First-principles data

1. β-tritin tetranitride, +3% equibiaxial strain in (0001), other strain components zero: DFT-PBEsol lowest optical phonon at the zone centre (negative if imaginary) 56.73 cm⁻¹
2. CdMn2Te3 (#156), uniaxially strained by -2% along [0001]: MACE-MPA-0 (machine-learned potential) energy relative to the unstrained cell 1.027 meV/atom, uniaxial stress, positive in tension -0.596 GPa